Calculated properties

According to OFR2, IrMgRuTi (F-43m) (biaxially strained by +2% in the (111) plane) has a density of states within about 0.2 eV of the Fermi level of 0.698 states/eV per atom, a mean Fermi velocity of 4.420 10⁵ m/s, an energy relative to the unstrained cell of 11.26 meV/atom and a mean in-plane stress, positive in tension of 6.456 GPa.

At the r2SCAN meta-GGA level, AgB2CNiY (I-4m2) shows a density of states within about 0.2 eV of the Fermi level of 0.447 states/eV per atom, a Drude plasma energy (mean over directions) of 4.627 eV, a Drude plasma energy (in the basal plane) of 4.812 eV, a Drude plasma energy (along c) of 4.233 eV, a resistivity times mean free path, ρλ (mean over directions) of 11.96 10⁻¹⁶ Ω m² and a resistivity times mean free path, ρλ (in the basal plane) of 10.53 10⁻¹⁶ Ω m².

According to rMS-RPBEl, AgPd2W (P4/mmm) has a density of states within about 0.2 eV of the Fermi level of 0.439 states/eV per atom and a mean Fermi velocity of 5.825 10⁵ m/s.

According to MS0, Heusler Co2FeGe (Fm-3m) (under uniaxial strain of +0.8% in the [111] direction) has a density of states within about 0.2 eV of the Fermi level of 0.238 states/eV per atom, a mean Fermi velocity of 6.702 10⁵ m/s, a spin polarisation near the Fermi level of 31.99 %, a largest spin moment on one atom of 3.047 μB, an energy relative to the unstrained cell of 0.750 meV/atom and a uniaxial stress, positive in tension of 2.600 GPa.

According to OFR2, Hf2PtV3 (R-3m) (under uniaxial strain of +1.5% in the [0001] direction) has a density of states within about 0.2 eV of the Fermi level of 0.785 states/eV per atom, an energy relative to the unstrained cell of 2.425 meV/atom and a uniaxial stress, positive in tension of 3.526 GPa.

According to WC, EuGe2Ir (R-3m) has a density of states within about 0.2 eV of the Fermi level of 0.993 states/eV per atom, a mean Fermi velocity of 2.513 10⁵ m/s, a spin polarisation near the Fermi level of 53.00 % and a largest spin moment on one atom of 6.579 μB.

According to optB86b-vdW, Cu2InNi (P4/mmm) (lattice parameters set to NiCu2Al values) has a density of states within about 0.2 eV of the Fermi level of 0.425 states/eV per atom, a mean Fermi velocity of 6.571 10⁵ m/s and a largest spin moment on one atom of 0.000 μB.

According to LAK, CdNiPbRh (F-43m) has a density of states within about 0.2 eV of the Fermi level of 0.929 states/eV per atom and a mean Fermi velocity of 3.560 10⁵ m/s.

According to DFT-LDA, Ga2MnNi3 (P-3m1) (biaxially strained by -1.5% in the (0001) plane) has a density of states within about 0.2 eV of the Fermi level of 0.593 states/eV per atom, a spin polarisation near the Fermi level of -25.30 % and a largest spin moment on one atom of 3.268 μB.

According to HSE06 hybrid DFT, AlBa4InLa2O2 (I4/mmm) has a density of states within about 0.2 eV of the Fermi level of 0.601 states/eV per atom, a shear modulus (Hill average) of 25.19 GPa, a Young's modulus (Hill average) of 63.23 GPa, an elastic constant C11 of 63.14 GPa, an elastic constant C12 of 27.70 GPa and an elastic constant C13 of 34.56 GPa.

At the optB86b-vdW level, Sn2SSeTe2 (P3m1) (+1% biaxial strain in the (0001) plane) shows a density of states within about 0.2 eV of the Fermi level of 0.363 states/eV per atom.

At the HSE06 hybrid DFT level, As4Cd2GeSi (I-42m) shows a density of states within about 0.2 eV of the Fermi level of 0.034 states/eV per atom.